First-principles data

## zinc-blende GaAs (F-43m), Ga on As's site next to Ga on As's site, charge 0, spin 1, about Cs symmetry, nucleus: As with 4 Ga at 2.45 to 2.47 Å, 3.98 Å from the atom with the most spin
PBEsol on HSE06 geometries results
remark: the ground state is unsure; not a gapped ground state in this method; the isotropic part lacks core polarization; in a test radical the isotropic part was over 25% off the all-electron value
⁷⁵As isotropic hyperfine coupling constant a_iso: 10.8 MHz
⁷⁵As anisotropic HFCC (A∥ − A_iso)/2: 9.06 MHz